First-principles data

Be2TeSe (I-42d) was studied in r2SCAN, where its u_rms,∥c(Be, 298 K) equals 0.095 Å, its rms vibrational amplitude of beryllium in a direction perpendicular to c at 298 K equals 0.095 Å, its u_rms,∥c(Te, 298 K) equals 0.077 Å, its rms vibrational amplitude of tellurium in a direction perpendicular to c at 298 K equals 0.077 Å, its u_rms,∥c(Se, 298 K) equals 0.077 Å and its rms vibrational amplitude of selenium in a direction perpendicular to c at 298 K equals 0.078 Å. Within r2SCAN, rutile-type palladium difluoride (P42/mnm) is found to have a phonon cutoff frequency of 471 cm^-1, a maximum longitudinal phonon frequency at the Gamma point of 471 cm^-1, a phonon band center of 237 cm^-1, a first-moment Debye temperature of 454 K, a largest frequency gap in the phonon band structure of 28 cm^-1 and a zero-point vibrational energy (ZPVE) of 44.0 meV atom⁻¹. Within r2SCAN, LaRu2Al2B (P4/mmm) is found to have a u_rms,∥c(La, 298 K) of 0.075 Å, an rms vibrational amplitude of lanthanum in a direction perpendicular to c at 298 K of 0.075 Å, a u_rms,∥c(Ru, 298 K) of 0.071 Å, an rms vibrational amplitude of ruthenium in a direction perpendicular to c at 298 K of 0.052 Å, a u_rms,∥c(Al, 298 K) of 0.070 Å and an rms vibrational amplitude of aluminum in a direction perpendicular to c at 298 K of 0.074 Å. ruarsite (RuAsS) (P21/c) (calculated at 600 K) was studied in r2SCAN, where its frequency at 50% cumulative lattice thermal conductivity for 100 nm grains equals 115 cm^-1 and its frequency at 90% cumulative lattice thermal conductivity for 100 nm grains equals 195 cm^-1.